{"compound": "Ti4GaB6", "space_group": "Pmmm", "method": "r2SCAN", "remark": "the magnetic order is undecided", "largest local moment [μB]": 0.24, "magnetization [T]": 0.02, "magnitude of the spin polarization at the Fermi level [%]": 19, "energy change from FM to the most stable non-FM ordering [meV per magnetic atom]": 0.0}
{"compound": "CoSnGe", "space_group": "P2₁", "method": "r2SCAN", "largest local moment [μB]": 1.11, "magnetization [T]": 0.02, "magnitude of the spin polarization at the Fermi level [%]": 27, "energy change from FM to the most stable non-FM ordering [meV per magnetic atom]": -38}
{"compound": "Nb₃Mn₃GeSiB", "space_group": "P-6", "method": "r2SCAN", "largest local moment [μB]": 2.86, "magnetization [T]": 0.00, "magnitude of the spin polarization at the Fermi level [%]": 0.00, "energy change from FM to the most stable non-FM ordering [meV per magnetic atom]": -49}
{"compound": "AlTiS₃", "space_group": "R3m", "method": "r2SCAN+rVV10", "remark": "the magnetic order is undecided", "largest local moment [μB]": 0.75, "magnetization [T]": 0.04, "magnitude of the spin polarization at the Fermi level [%]": 28}
{"compound": "Co₂Au₂O₅", "space_group": "C2/m", "method": "r2SCAN+U", "largest local moment [μB]": 0.13, "magnetization [T]": 0.02, "magnitude of the spin polarization at the Fermi level [%]": 30, "energy change from FM to the most stable non-FM ordering [meV per magnetic atom]": 5}
{"compound": "La2Mn3Pd9P4Te3", "space_group": "P-6", "method": "PBEsol", "largest local moment [μB]": 3.69, "magnetization [T]": 0.00, "magnitude of the spin polarization at the Fermi level [%]": 0.00, "energy change from FM to the most stable non-FM ordering [meV per magnetic atom]": -64}
{"compound": "MnZr₃N₅", "space_group": "P2₁/c", "method": "r2SCAN", "largest local moment [μB]": 3.17, "magnetization [T]": 0.00, "energy change from FM to the most stable non-FM ordering [meV per magnetic atom]": -27}
{"compound": "CsCuFe2Se4", "space_group": "P2", "method": "r2SCAN", "largest local moment [μB]": 3.42, "magnetization [T]": 0.00, "energy change from FM to the most stable non-FM ordering [meV per magnetic atom]": -384.8}
{"compound": "Mn₂VTe₅", "space_group": "P-6m2", "method": "r2SCAN+rVV10", "largest local moment [μB]": 4.05, "magnetization [T]": 0.34, "magnitude of the spin polarization at the Fermi level [%]": 34, "energy change from FM to the most stable non-FM ordering [meV per magnetic atom]": -13}
{"compound": "Bh-ordered CoPt", "method": "r2SCAN", "largest local moment [μB]": 2.15, "magnetization [T]": 1.03, "magnitude of the spin polarization at the Fermi level [%]": 64, "energy change from FM to the most stable non-FM ordering [meV per magnetic atom]": 172, "measured": "CoPt (CuAuI type, P4/mmm): ordered moment 1.6 μB (for Co, atomically ordered); CoPt (L1_0, P4/mmm): saturation magnetisation 1.01 T (298 K)"}
{"compound": "Ca₂Mn₃Ni₃Al₂B₂", "space_group": "P6mm", "method": "r2SCAN", "largest local moment [μB]": 2.90, "magnetization [T]": 0.00, "magnitude of the spin polarization at the Fermi level [%]": 0.00, "energy change from FM to the most stable non-FM ordering [meV per magnetic atom]": -7.4}
{"compound": "VO", "space_group": "Pmmn", "method": "HSEsol", "largest local moment [μB]": 2.09, "magnetization [T]": 0.00, "energy change from FM to the most stable non-FM ordering [meV per magnetic atom]": -420}